First-principles data

Q: What does LAK ΔSCF on r2SCAN geometries give for a-InGaZnO (In:Ga:Zn = 2:3:1) (quenched structure 4, no defects) (remark: such values missed their lab check; a learned potential made the glass)?
A: The shift of the mean ΔBE (O 1s − In 3d) from its value in crystalline In<sub>2</sub>O<sub>3</sub> is 0.11 eV, the shift in mean XPS binding energy difference (O 1s − Ga 2p), referenced to crystalline β-phase Ga<sub>2</sub>O<sub>3</sub> is -0.18 eV and the shift of the mean ΔBE (O 1s − Zn 2p) from its value in crystalline ZnO is -0.12 eV.